Computed values

VClBr<sub>3</sub> (Pmn2<sub>1</sub>), at 2 gigapascals
functional: r²SCAN+D3(BJ)
magnetization M: 0.20 μB/atom